Computed values

Within rev-vdW-DF2, monoclinic Sn₂CuGeO₄ [Cm, #8] is found to have a DOS near EF (about ±0.2 eV) of 0.454 states/eV per atom, a spin polarisation in the vicinity of the Fermi level of -7.42 % and a largest single-site spin moment (m_max) of 0.198 Bohr magnetons.
Within DFT-PBEsol, TaW2N3 [P-3m1] (on the lattice of TaNb2N3) is found to have a ⟨dNN⟩ of 2.172 Å and an average distance from the W site to its 6 nearest neighbors of 2.196 Å.